First-principles data

intermetallic MnNiSn4 in #97
functional: BEEF-vdW
mean density of states in a window of roughly ±0.4 eV centred on EF: 0.633 states/eV per atom
spin polarization around the Fermi energy: -22.08 %
largest atomic spin magnetic moment: 2.851 Bohr magnetons

K2SrThS4 in P2/m, neutral K vacancy (site 2 of 2), 48-atom cell, from the pure elements
functional: r²SCAN+rVV10
defect formation energy: 4.43 eV

intermetallic Sc5Ag4Cd in #123
functional: vdW-DF2
atomic volume: 21.9 Å3/atom

intermetallic MnAl3 in #136, (1 0 0) facet, 9.3 Å thick film
functional: DFT-HSE06
remark: doubtful
work function φ: 3.83 eV

calcium yttrium sulfide CaYS2 in #123, (1 1 0) facet, 8.3 Å thick film
functional: DFT (LDA)
mean density of states in a window of roughly ±0.2 eV centred on EF: 0.276 states/eV per atom

NiCu2Al4 in I4/mmm, neutral Ni-on-Al antisite, 28-atom cell, from the pure elements
functional: optB88-vdW
remark: doubtful: it includes the strain energy of another functional's geometry
defect formation energy: -0.01 eV

Sr2AgGeSi2 in #69, Al dopant on a Si site (Al_Si), 1/8 substitution
functional: HISS
mean density of states in a window of roughly ±0.4 eV centred on EF: 0.173 states/eV per atom

titanium molybdenum silicide TiMoSi in #189
functional: DFT-r2SCAN
lattice parameter a: 6.903 angstrom
c-axis lattice parameter: 3.270 angstrom
crystallographic density Dx: 6.345 g/cm³
average nearest-neighbour interatomic distance: 2.556 angstrom
separation of the closest pair of atoms: 2.452 angstrom

Zr3SSe5 in #156, Sn dopant on a Zr site (Sn_Zr) (site 1 of 3), 1/12 substitution
functional: optB88-vdW
remark: doubtful: it includes the strain energy of another functional's geometry
substitutional energy: 4.14 eV

InAl7PAs7 in #8, neutral In on the Al site (In_Al) (site 2 of 5), 32-atom simulation cell
functional: DD-r²SCANH+SOC
computed largest Eg near the Fermi energy: 2.038 eV
computed highest occupied to lowest unoccupied eigenvalue gap: 2.038 eV

Sc3SeS2 in #71
functional: DFT-PBEsol
atomic volume: 17.9 Å3/atom

Ni4AgAl5 in P4/mmm, (110) surface, 4.1 Å film
functional: HSE03
work function φ: 4.71 eV

intermetallic YZr2Ga in #63, (1 1 0) facet, 12.5 Å thick film
functional: DFT (LDA)
computed band gap: 0.00 eV

Ag2Zn2TeO6 in #12, (0 1 0) facet, 9.2 Å thick film
functional: DFT-PBEsol
surface energy γ: 0.60 J m⁻²

titanium tantalum nickel silicide TiTa2NiSi4 in #25, Hf dopant on a Ti site (Hf_Ti), 1/4 substitution
functional: N12
mean density of states in a window of roughly ±0.4 eV centred on EF: 0.575 states/eV per atom

rhodium zinc germanide Rh2ZnGe in #225, (1 1 0) facet, 8.4 Å thick film
functional: DFT-PBEsol
mean density of states in a window of roughly ±0.2 eV centred on EF: 0.511 states/eV per atom